Simulation summary

crystal  case  method  remark  result
Si(110) surface with each topmost Si atom bonded to one H atom  etch step (*Si)SiF3 + HF(g) → *SiH + SiF4(g) (HF breaking the last Si-Si back bond; once the site has reacted with 2 HF), lateral cell size: 1.25 nm²  transition-state theory on HSE06-D3(BJ)//r2SCAN+rVV10 with a CCSD(T) cluster correction  r2SCAN+rVV10 missed its lab check on barriers  log10 of the rate of crossing the barrier in s⁻¹ (from the gas at 1 Torr, per free site, 25 °C) -25.7; log10 of the rate of crossing the barrier in s⁻¹ (from the gas at 1 Torr, per free site, 250 °C) -13.6; log10 of the rate of crossing the barrier in s⁻¹ (from the gas at 1 Torr, per free site, 600 °C) -7.1; log10 of the rate constant of crossing the barrier in s⁻¹ (from the adsorbed state, 25 °C) -19.1
single-silanol-terminated (101) surface of α-cristobalite SiO<sub>2</sub> with a hydroxyl density of 4.9 nm⁻²  etch step (*O)3Si(NH2) + HF(g) → (*O)3SiF + NH3(g) (HF replacing NH2), lateral cell size: 1.63 nm²  transition-state theory on RPBE//r2SCAN+rVV10  r2SCAN+rVV10 missed its lab check on barriers  log10 of the rate of crossing the barrier in s⁻¹ (from the gas at 1 Torr, per free site, 250 °C) -3.1; log10 of the rate of crossing the barrier in s⁻¹ (from the gas at 1 Torr, per free site, 600 °C) -1.0; log10 of the rate constant of crossing the barrier in s⁻¹ (from the adsorbed state, 25 °C) -5.9; log10 of the rate constant of crossing the barrier in s⁻¹ (from the adsorbed state, 250 °C) 2.2; log10 of the rate constant of crossing the barrier in s⁻¹ (from the adsorbed state, 600 °C) 6.4
β-Si3N4(0001) with 6.0 NH2 and 6.0 NH per nm²  etch step (*N)2(*NH)SiF + H2O(g) → (*N)2SiF(OH)···*NH2 (H2O adding across the Si-N back bond (to *NH)), 1.50 nm² cell  transition-state theory on r2SCAN+rVV10  this method missed its lab check on barriers  log10 of the rate of crossing the barrier in s⁻¹ (from the gas at 1 Torr, per free site, 25 °C) -18.4; log10 of the rate of crossing the barrier in s⁻¹ (from the gas at 1 Torr, per free site, 250 °C) -9.9; log10 of the rate of crossing the barrier in s⁻¹ (from the gas at 1 Torr, per free site, 600 °C) -5.2; log10 of the rate constant of crossing the barrier in s⁻¹ (from the adsorbed state, 25 °C) -15.2; log10 of the rate constant of crossing the barrier in s⁻¹ (from the adsorbed state, 250 °C) -4.0; log10 of the rate constant of crossing the barrier in s⁻¹ (from the adsorbed state, 600 °C) 1.9
Ge(110) surface with each topmost Ge atom bonded to one H atom  etch step (*Ge)(*GeH)2GeH + H2O(g) → (*Ge)(*GeH)GeH(OH) + *GeH2 (H2O breaking the Ge-Ge chain bond), lateral cell size: 1.36 nm²  transition-state theory on rev-vdW-DF2//r2SCAN+rVV10  r2SCAN+rVV10 missed its lab check on barriers  log10 of the rate of crossing the barrier in s⁻¹ (from the gas at 1 Torr, per free site, 25 °C) -23.9; log10 of the rate of crossing the barrier in s⁻¹ (from the gas at 1 Torr, per free site, 250 °C) -12.6; log10 of the rate of crossing the barrier in s⁻¹ (from the gas at 1 Torr, per free site, 600 °C) -6.4; log10 of the rate constant of crossing the barrier in s⁻¹ (from the adsorbed state, 25 °C) -17.3
Si<sub>0.5</sub>Ge<sub>0.5</sub>(100) 2×1 with a single Cl bonded to each dimer atom  etch step (*Si)2(*SiCl)GeCl + HCl(g) → (*Si)2GeCl2 + *SiHCl (HCl breaking the Ge-Si dimer bond), Ge site, starting bonds (Å): Cl 2.16, Si 2.40, Si 2.41, Si 2.46, cell 1.22 nm²  transition-state theory on RPBE//r2SCAN+rVV10  r2SCAN+rVV10 missed its lab check on barriers; one random arrangement of the alloy  log10 of the rate of crossing the barrier in s⁻¹ (from the gas at 1 Torr, per free site, 25 °C) -35.1; log10 of the rate of crossing the barrier in s⁻¹ (from the gas at 1 Torr, per free site, 250 °C) -18.9; log10 of the rate of crossing the barrier in s⁻¹ (from the gas at 1 Torr, per free site, 600 °C) -10.1
H-passivated 4H-SiC(000-1)  reaction SiHCl(g) + H* → SiH2Cl* (insertion in a surface bond) at a surface C atom, 0.98 nm² simulation cell  transition-state theory on r2SCAN+rVV10  not checked against measurements  log10 of the rate of crossing the barrier in s⁻¹ (from the gas at 1 Torr, per free site, 1100 °C) 0.2; log10 of the rate of crossing the barrier in s⁻¹ (from the gas at 1 Torr, per free site, 1350 °C) 0.6; log10 of the rate of crossing the barrier in s⁻¹ (from the gas at 1 Torr, per free site, 1600 °C) 0.9; log10 of the rate constant of crossing the barrier in s⁻¹ (from the adsorbed state, 1100 °C) 8.9